First-principles data

* ordered HfSnTe1.5S2.5 (P1): HSE06+D3(BJ) (remark: doubtful: it includes the strain energy of another functional's geometry) mixing energy relative to HfSnS4 and HfSnTe4 in the C2/m structure 10.9 meV atom⁻¹